Formula, System, Functional, Remark, "O 1s binding energy shift without final-state effects, relative to the O average in the defect-free film [eV]", "O 1s binding energy shift in the initial-state approximation, relative to the same atom without the defect [eV]"
a-InGaZnO4 obtained at a quenching rate of 270 K ps⁻¹, "O atom (bonded to 1 In, 2 Ga and 1 Zn; 3.65 Å from the defect) at interstitial H (charge +1; as a hydroxyl; nearest metals Ga at 2.3 Å, Ga at 2.7 Å, Zn at 2.7 Å, In at 2.8 Å and Zn at 3.0 Å)", r²SCAN, "not checked against measurements; a learned potential made the glass; without the cell's charged background, about 0.2 eV higher per unit of positive charge; with the core hole its sign may differ", -0.28, 0.06